Simulation summary

Task: estimate the r2SCAN result for Ba3HfO9Ti2 in Pmm2 (uniaxial [010] strain of -1.6%) (remark: doubtful).
Answer: harmonic average of the effective mass of holes over crystal directions 1.313 m₀

Task: estimate the PBEsol result for Al2TaNbO8 in Cm (+3.6% biaxial strain in the (001) plane, other dimensions held) (remark: doubtful).
Answer: harmonic average of the effective mass of holes over crystal directions 3.633 m₀

Q: What does PBEsol give for O6PbSrTi2 in P4mm (uniaxial [110] strain of +3%) (remark: doubtful)?
A: The harmonic average of the effective mass of holes over crystal directions is 1.481 m₀.

Task: estimate the PBEsol result for Ga2InP3 in P3m1.
Answer: harmonic average of the effective mass of holes over crystal directions 0.194 m₀

Q: What does PBE give for MgZnO2 in P3m1 (at 10 GPa)?
A: The harmonic average of the effective mass of holes over crystal directions is 0.849 m₀.

Q: What does LDA give for Na2O2Pt in Immm ((001) in-plane biaxial strain of -2.4%)?
A: The harmonic average of the effective mass of holes over crystal directions is 2.263 m₀, the energy difference ΔE with respect to the unstrained lattice is 9.521 meV/atom and the average in-plane stress (tensile positive) is -4.997 GPa.

Task: estimate the PBE result for C2CdMgS6 in R-3 ((0001) in-plane biaxial strain of -0.5%).
Answer: harmonic average of the effective mass of holes over crystal directions 1.082 m₀, energy difference ΔE with respect to the unstrained lattice 0.334 meV/atom and average in-plane stress (tensile positive) -0.502 GPa

Task: estimate the PBE result for CdPbS2 in R3m (at 6 gigapascals).
Answer: harmonic average of the effective mass of holes over crystal directions 0.728 m₀

Task: estimate the PBE result for orthorhombic tridymite (SiO2) in C2221 (remark: doubtful).
Answer: harmonic average of the effective mass of holes over crystal directions 2.471 m₀

Q: What does r2SCAN give for In2GaAlS6 in P-6m2 (at 1 GPa) (remark: doubtful)?
A: The harmonic average of the effective mass of holes over crystal directions is 0.520 m₀.

Q: What does LDA give for CdI2-type Se2Sn (+3.6% shear deformation between [1-100] and [0001]) (remark: doubtful)?
A: The harmonic average of the effective mass of holes over crystal directions is 0.980 m₀.

Task: estimate the PBE result for ZnWO4 in P2/c (+2% biaxial strain in the (100) plane) (remark: doubtful).
Answer: harmonic average of the effective mass of holes over crystal directions 1.487 m₀

Task: estimate the GLLB-SC result for a sheet of In3Al2GaSe4Te2.
Answer: harmonic average of the effective mass of holes over crystal directions 0.292 m₀

Q: What does PBE give for HfO6Sn2Zr in P4/mmm (remark: doubtful)?
A: The harmonic average of the effective mass of holes over crystal directions is 0.407 m₀.

Task: estimate the r2SCAN result for SnSi3O8 in Cmmm.
Answer: harmonic average of the effective mass of holes over crystal directions 1.368 m₀

Q: What does SCAN give for CsPbCl2Br in P4/mmm?
A: The harmonic average of the effective mass of holes over crystal directions is 0.178 m₀.

Q: What does MS2 give for Cd3Na2Te4 in P-43m?
A: The harmonic average of the effective mass of holes over crystal directions is 0.305 m₀.

Task: estimate the PBEsol result for Ge2O8SiSn in Pmmm.
Answer: harmonic average of the effective mass of holes over crystal directions 1.383 m₀

Q: What does optB88-vdW give for Ga2Al2PAs3 in P-4m2 (+1% biaxial strain in the (001) plane)?
A: The harmonic average of the effective mass of holes over crystal directions is 0.220 m₀.

Task: estimate the PBE result for ordered Ge0.5Si0.5O2 in I-4 ((110) in-plane biaxial strain of -1.2%) (remark: doubtful).
Answer: harmonic average of the effective mass of holes over crystal directions 4.828 m₀

Task: estimate the GLLB-SC result for AlB3N4 in Pm (remark: doubtful).
Answer: harmonic average of the effective mass of holes over crystal directions 0.921 m₀

Q: What does PBE give for ordered Si0.5Sn0.5 in P3m1 (-1.5% biaxial strain in (0001), no Poisson relaxation) (remark: doubtful: the gap is so narrow that the bands may be inverted)?
A: The harmonic average of the effective mass of holes over crystal directions is 0.095 m₀.

Task: estimate the AM05 result for cubic perovskite O3SrZr (remark: doubtful).
Answer: harmonic average of the effective mass of holes over crystal directions 1.255 m₀

Q: What does AM05 give for a freestanding sheet of Bi2S3Sb2SeTe2?
A: The harmonic average of the effective mass of holes over crystal directions is 0.317 m₀.

Q: What does PBEsol give for LuO4Ta in P-4m2?
A: The harmonic average of the effective mass of holes over crystal directions is 1.311 m₀.

Q: What does r2SCAN give for GeInS4Sc in R3m?
A: The harmonic average of the effective mass of holes over crystal directions is 0.765 m₀.

Task: estimate the PBE+D3(BJ) result for MoS2Se2W in P-6m2.
Answer: harmonic average of the effective mass of holes over crystal directions 0.741 m₀

Task: estimate the mBJ result for Al2SeS in Pmn21.
Answer: harmonic average of the effective mass of holes over crystal directions 1.692 m₀

Task: estimate the r²SCAN+rVV10 result for F8GeSnSr2 in P4mm (remark: doubtful).
Answer: harmonic average of the effective mass of holes over crystal directions 3.939 m₀

Task: estimate the PBEsol result for CuPt-type In0.5Ga0.5P.
Answer: harmonic average of the effective mass of holes over crystal directions 0.160 m₀

Q: What does PBE+D3(BJ) give for ordered Ge0.25Si0.75O2 in Cmmm?
A: The harmonic average of the effective mass of holes over crystal directions is 1.289 m₀.

Task: estimate the PBEsol result for MgO3Si in C2/m (remark: doubtful).
Answer: harmonic average of the effective mass of holes over crystal directions 8.422 m₀